At the r2SCAN+rVV10 level, a surface Hf atom (bonded to 6 O, and to Cl of the adsorbate; 1.2 Å below the adsorbate-free surface's top heavy atom; one of 2 alike) beside reacted BCl3 (split into BCl2 (on Hf and O) and Cl (on Hf)) on bare monoclinic HfO2(001) (coverage 0.95 per nm²) (remark: the surface is metastable, as it has a lower form; other products may be lower) shows a min. Hf-O bond distance of 1.95 Å, a longest Hf-O bond distance of 2.24 Å and a hafnium–chlorine bond distance to the adsorbate of 3.08 Å.